| Crystal | System | Theory | Remark | Result |
|---|---|---|---|---|
| reaction AlH3(N(CH3)3)* → AlH2(N(CH3)3)* + H* on Al-terminated RuAl(100) precovered with 1.9 dmbd per nm² | 1.61 nm² cell, dmbd: 2,3-dimethylbutadiene | r2SCAN+rVV10//rev-vdW-DF2 | the same calculation in rev-vdW-DF2 missed its lab check on clean surfaces' barriers | activation energy (Ea) relative to the adsorbed reactant state 1.27 eV; transition-state energy relative to the gas-phase reactant -0.96 eV |
| the reaction CHCHCH* → C2H2* + CH* on Al/Cu-terminated η2-CuAl(001) (axes b < c < a) | - | RPBE//rev-vdW-DF2 | the surface itself rearranges | activation energy (Ea) relative to the adsorbed reactant state 2.21 eV |
| reaction Al(EtCp)Cl2* → AlCl2* + (EtCp)* on Al-terminated NiAl(100) | - | RPBE//rev-vdW-DF2 | an adsorbate's ring lies on the surface, and has nearly left its metal | activation energy (Ea) relative to the adsorbed reactant state 0.02 eV |
| bond scission of adsorbed CHCCH₂O that gives CHCCHO* and H* on cobalt (0001) | - | r2SCAN+rVV10//rev-vdW-DF2 | the same calculation in rev-vdW-DF2 missed its lab check | activation energy (Ea) relative to the adsorbed reactant state 0.99 eV |
| the reaction Ta(HCl)NCl3* → TaNCl3* + HCl* on N-terminated ε-TaN(10-11) | - | r2SCAN+rVV10//rev-vdW-DF2 | the same calculation in rev-vdW-DF2 missed its lab check; a reactant or product has no intact minimum | activation energy (Ea) relative to the adsorbed reactant state 0.16 eV |
| bond scission of adsorbed CHCF₂ that gives CCF₂* and H* on rhodium (100) | - | RPBE//rev-vdW-DF2 | - | activation energy (Ea) relative to the adsorbed reactant state 0.36 eV |
| Al(dmap)Cl₂* → AlCl₂* + dmap* step on the aluminum-terminated Ni₂Al₃(101̄1) surface | dmap: 1-dimethylamino-2-propoxide | rev-vdW-DF2 | this method missed its lab check; DFT didn't follow the whole path | activation energy (Ea) relative to the adsorbed reactant state 1.16 eV; transition-state energy relative to the gas-phase reactant -0.94 eV |
| the reaction N2H4* → 2 NH2* on Mo(110) precovered with 7.1 CO per nm² | 1.12 nm² cell | RPBE//rev-vdW-DF2 | - | activation energy (Ea) relative to the adsorbed reactant state 0.48 eV; ETS − E(separately adsorbed products) 2.73 eV; coverage-induced shift of the transition-state energy from its clean-surface value, both relative to the gas phase 0.02 eV |
| dissociation of adsorbed AlH(CH₃)₂ into adsorbed AlH(CH₃) and CH₃ on the Al/Rh-terminated RhAl(110) surface bearing 3.0 CH₂CHCH₂ per nm² | lateral cell area: 1.01 nm² | rev-vdW-DF2 | this method missed its lab check on clean surfaces' barriers; the saddle has no imaginary mode on a rigid slab | activation energy (Ea) relative to the adsorbed reactant state 0.96 eV; ETS − E(separately adsorbed products) 0.85 eV; transition-state energy relative to the gas-phase reactant -1.42 eV |
| the reaction SiH2I2* → SiHI2* + H* on Si-terminated NbSi2(10-12) precovered with 3.9 N(CH3)2 per nm² | 1.53 nm² cell | r2SCAN+rVV10//rev-vdW-DF2 | the same calculation in rev-vdW-DF2 missed its lab check on clean surfaces' barriers; an adsorbed state may be short-lived; it may split as it lands; the surface itself rearranges; the layer rearranges into a higher form than its reference, and a lower one may exist; only an estimate, as no saddle converged | activation energy (Ea) relative to the adsorbed reactant state 0.33 eV |
| CH₃CH₂I* decomposition to CH₂CH₂I* + H* over Ir(111) in the presence of coadsorbed ethylcyclopentadienyl (EtCp) at 1.9 nm⁻² | lateral cell area: 1.61 nm² | optB88-vdW//rev-vdW-DF2 | the same calculation in rev-vdW-DF2 missed its lab check on clean surfaces' barriers; further bonds break past the saddle | activation energy (Ea) relative to the adsorbed reactant state 0.38 eV; ETS − E(separately adsorbed products) 0.28 eV |
| SiClOCH₃* decomposition to CH₃O* and SiCl* over the Si-terminated (210) facet of HfSi (lattice parameters ordered b < c < a) | - | rev-vdW-DF2 | this method missed its lab check | activation energy (Ea) relative to the adsorbed reactant state 0.56 eV |